Compound, Space group, Case, Functional, Remark, Energy of formation [eV]
Fe3S8, R-3, "neutral S vacancy (3-fold site), 33-atom cell, S-rich", r2SCAN, doubtful: it includes the strain energy of another functional's geometry, 2.00
Sr2Pt4Zn3Ga, P-4m2, "neutral Ga-on-Zn antisite (4-fold site), 30-atom cell, from the pure elements", PET-MAD-S 1.6 (machine-learned potential), -, -0.26
TiNb5Mo6, "Immm, orthorhombic", "neutral Nb monovacancy (V_Nb) (site 2 of 3), 24-atom cell, from the pure elements", PBEsol, -, 4.45
Mn3Ir4Ga, "Pmmm, orthorhombic", "neutral interstitial He (He_i), 32-atom cell, from the pure elements", r2SCAN, doubtful: it includes the strain energy of another functional's geometry, 5.47
PdAu3Cu2In3, "P-62m, hexagonal", "neutral interstitial N (N_i), 27-atom cell, from the pure elements", PBEsol, -, 2.21
TiIr2In, "P4/mmm, tetragonal", "neutral interstitial N (N_i), 32-atom cell, from the pure elements", SevenNet-l3i5 (machine-learned potential), -, 0.05
Nb2WAlC2, P63mc, "neutral W-on-Al antisite, 48-atom cell, from the pure elements", HSE06, doubtful: it includes the strain energy of another functional's geometry, 1.98
GaBAs2, Fmm2, "neutral Ga-on-B antisite (site 1 of 2), 32-atom cell, from the pure elements", vdW-DF2, -, -0.79
Sb10Se3, "R-3m, rhombohedral", "neutral Se monovacancy (V_Se) (3-fold site), 52-atom cell, Sb-rich", r²SCAN+D3(BJ)-ATM, doubtful: it includes the strain energy of another functional's geometry, 1.47
Ni3InSnSe2, "R-3m, rhombohedral", "neutral Sn monovacancy (V_Sn), 28-atom cell, from the pure elements", HSE06, doubtful: it includes the strain energy of another functional's geometry, 1.50
In4Al2As5Sb, "P3m1, trigonal", "neutral Sb self-interstitial (Sb_i), 36-atom cell, from the pure elements", vdW-DF2, doubtful: it includes the strain energy of another functional's geometry, 2.71
Au4In7Bi, "P-43m, cubic", "neutral In monovacancy (V_In) (site 3 of 3), 24-atom cell, from the pure elements", PBEsol, -, 1.16
Sr2Au3Ga6, "P31m, trigonal", "neutral Ga monovacancy (V_Ga) (3-fold site), 33-atom cell, from the pure elements", PBEsol, -, 1.35
TiW7, "Im-3m, cubic", "neutral W monovacancy (V_W) (next to 8 W), 32-atom cell, W-rich", r2SCAN, -, 4.72
RbCd4P2As, "R-3m, rhombohedral", "neutral Rb monovacancy (V_Rb), 32-atom cell, from the pure elements", BEEF-vdW, doubtful: it includes the strain energy of another functional's geometry, 1.91
La5Rh2Bi, "Fmmm, orthorhombic", "neutral Rh-on-Bi antisite (Rh_Bi), 32-atom cell, from the pure elements", PET-OMat-S (machine-learned potential), -, 0.82
Ba2Ga3Al4Ge, "P-4m2, tetragonal", "neutral Ga-on-Al antisite (Ga_Al) (site 3 of 3), 40-atom cell, from the pure elements", HSE06, doubtful: it includes the strain energy of another functional's geometry, -0.13
PbZrO3, Imma, "neutral O interstitial, 30-atom cell, from the pure elements", optB86b-vdW, doubtful: it includes the strain energy of another functional's geometry, 2.50
LiAlSe2, "Pna2_1, orthorhombic", "neutral Al monovacancy (V_Al), 32-atom cell, from the pure elements", HSE06, -, 5.56
Nb2WMo, "F-43m, cubic", "neutral Nb-on-Mo antisite (Nb_Mo), 32-atom cell, from the pure elements", PBEsol, -, 0.17
Sn2PtSe6, P-31m, "neutral Pt-on-Sn antisite, 27-atom cell, from the pure elements", SevenNet-l3i5 (machine-learned potential), doubtful: it includes the strain energy of another functional's geometry, -0.32
AgInSe2O8, "C2/m, monoclinic", "neutral Se self-interstitial (Se_i), 36-atom cell, from the pure elements", HSE06, -, 1.18
Co8Ni, "I4/mmm, tetragonal", "neutral interstitial H (H_i), 27-atom cell, Ni-rich", r2SCAN, -, 0.31
Sr6N2OF3, "C2/m, monoclinic", "neutral F monovacancy (V_F) (site 1 of 2), 36-atom cell, from the pure elements", r²SCAN+D3(BJ)-ATM, doubtful: it includes the strain energy of another functional's geometry, 5.77